Calculated properties

* ScF3(100) at its fivefold site, reaction Sc(Me2amd)* + F* + H(Me2amd)(g) → Sc(Me2amd)2* + HF(g) (Me2amd = N,N'-dimethylacetamidinate) at a top Sc atom (originally bonded to 5 F), 1.62 nm^2 surface supercell: RPBE//r²SCAN+rVV10 (remark: not checked against measurements; a state may be metastable; crowded by its periodic images) reaction energy of the ligand's uptake 2.52 eV
* an isolated pair of neutral Mn and Tl atoms, lowest electronic state found, spin-unrestricted: scalar-relativistic MP2 (remark: unlike r2SCAN's) net number of unpaired spins (1.2 Å apart) 4, net number of unpaired spins (1.3 Å apart) 0.00, net number of unpaired spins (1.4 Å apart) 8, net number of unpaired spins (1.5 Å apart) 8, net number of unpaired spins (1.6 Å apart) 8, net number of unpaired spins (1.8 Å apart) 8
* reaction of adsorbed Zn(C2H5) with adsorbed RuOF4 to form adsorbed Zn(C2H5)F and RuOF3 on Ru(0001): harmonic transition-state theory on rev-vdW-DF2 (remark: this method missed its lab check on barriers) log10 of the backward rate constant in s⁻¹ (300 °C, per site at unit coverages) 8.4
* gaseous ZrCl3(NC4H8), name: trichloro(pyrrolidino)zirconium: ωB97M-V//ωB97X-D3(BJ) (remark: not checked against measurements) vertical ionization energy 9.07 eV, adiabatic ionization energy 8.24 eV, vertical electron affinity 0.48 eV, adiabatic electron affinity 1.08 eV, anion vertical detachment energy 1.67 eV
* a (111) superlattice of perovskite SrTiO3 and CaHfO3, 1 and 1 cation planes in turn, stress-free, space group Pc, pseudocubic axes a ≤ b ≤ c, single domain at 0 K and fixed strain: LDA (remark: the same calculation in r2SCAN+rVV10 missed its lab check; the cell is polar, so this may be a frozen ferroelectric's response; omits the quantum motion that keeps real SrTiO3 non-polar) permittivity between fields of ±1 MV/cm (normal to the layers) 44.2, polarization induced by 1 MV/cm (normal to the layers, in the stiffer sense) 3.74 μC/cm², energy density stored at 1 MV/cm (normal to the layers, in the stiffer sense) 1.85 J/cm³, polarization induced by 1 MV/cm (normal to the layers, in the softer sense) 3.90 μC/cm², energy density stored at 1 MV/cm (normal to the layers, in the softer sense) 1.94 J/cm³
* polar orthorhombic (Pca21) Hf0.5Zr0.5O2 with Y on 3.12% of the cation sites and H on 1.56% of the anion sites, fully relaxed, single Zr16Hf15YO63H SQS: r2SCAN (remark: not checked against measurements) mean optical permittivity 4.86
* 4H-silicon carbide, Fe_i, spin magnetic moments of 3 and 2 μB in charge states +1 and 0, respectively, metastable in charge state 0: r2SCAN (remark: this method missed its lab check) transition level above valence band (+1/0) 1.47 eV, transition level below conduction band (+1/0) 1.14 eV
* low-cristobalite SiO2 (101) facet terminated by single silanols at 4.9/nm², O atom (in C6H18HfMgN3O; bonded to Hf and Mg; accepting an H bond from O) of the adsorbed product of the step Mg-O-H* + Hf(NMe2)4 → Mg-O-Hf(NMe2)3* + HNMe2 (earlier: MgCp2 binds at O-H and loses Cp as CpH, then H2O replaces the grafted group's Cp with OH, releasing CpH), areal coverage of 0.61 per square nanometer: HSE06 ΔSCF on r²SCAN+rVV10 geometries (remark: its lab check passed, but had no case like this; the product may have lower forms) core-level O 1s binding energy (from the vacuum level of the adsorbate-free surface, calibrated to one measured line) 535.32 eV, core-level O 1s binding-energy shift (relative to the substrate's own line) -2.63 eV
* amorphous In-Zn oxide (In:Zn = 1:2), O atom (bonded to 3 In and 1 Zn at 1.99 to 2.27 Å), defect-free, quenched sample 2: r2SCAN (remark: such values missed their lab check; a learned potential made the glass; the sign means little, as η is near 1) quadrupole coupling C_Q of ¹⁷O -1.69 MHz, field-gradient asymmetry η 0.95
* antipolar o-HfO2 (Pbca) with 12.5% Bi cation substitution compensated by 3.12% vacancies on the O sublattice, fully relaxed, single Hf28Bi4O62 SQS: r²SCAN+rVV10 effective coordination number of Bi 5.6, mean bond length of Bi 2.283 Å, effective coordination number of Hf 6.6, mean bond length of Hf 2.128 Å, effective coordination number of O 3.3, mean bond length of O 2.137 Å
* bare Mo(110) surface, reaction MoO2(acac)2 → MoO(acac)2* + O* (MoO2(acac)2 = bis(acetylacetonato)dioxomolybdenum) at a full inhibitor layer of bis(dimethylamino)dimethylsilane (bound by SiMe2(NMe2)2 → SiC6H17N2* + ½ H2; 2.0 per nm²), simulation cell cross-section 1.54 nm²: rev-vdW-DF2//r²SCAN+rVV10 (remark: not checked against measurements; from a constrained structure, not a true saddle; the inhibitors move aside, over an unknown barrier; the top may be a constrained point on the way into the layer) transition-state energy (relative to the separated reactants) 0.34 eV, shift of the transition-state energy by the inhibitor (inhibited less uninhibited surface, each at its best site) 6.04 eV
* aluminum nitride, As_Al, charge -1, spin 1/2, about Cs symmetry, nucleus: Al with 4 N at 1.89 to 1.90 Å, 2.81 Å from the atom with the most spin, mean of 2 alike: HSE06 (remark: this charge is never the stable one; the isotropic part lacks core polarization) isotropic ²⁷Al hyperfine coupling a -2.41 MHz, axial ²⁷Al hyperfine coupling b (A∥ = a + 2b) 1.97 MHz
* the gas-phase reaction MoF4 + H2 → MoHF3 + HF: ωB97M(2)//PBE0-D3(BJ) (remark: not checked against measurements) reaction enthalpy at 298 K 68.5 kJ/mol
* CH3N(C)CH2CNCH3 adsorbate on Co(0001): rev-vdW-DF2 (remark: this method missed its lab check) formation energy (against CH4(g), NH3(g) and H2(g)) 4.88 eV
* gaseous TeH(NEtMe)⁺, doublet, cation of: (ethylmethylamido)hydridotellurium: ωB97X-D3(BJ) (remark: the ion is at best metastable) Te-H distance (center to ligand) 1.654 Å, Te-N distance 1.959 Å, H-Te-N angle 92 degrees
* gaseous Hf(OH)3, name: trihydroxohafnium: ωB97M-V//ωB97X-D3(BJ) Hf 6s share of the extra electron's orbital in the relaxed anion 47 %, Hf 5d share of the extra electron's orbital in the relaxed anion 34 %, H 1s share of the extra electron's orbital in the relaxed anion 5 %, share of the extra electron's orbital in the relaxed anion that lies outside the free atoms' occupied shells 11 %, root-mean-square radius of the extra electron's orbital in the relaxed anion 2.3 Å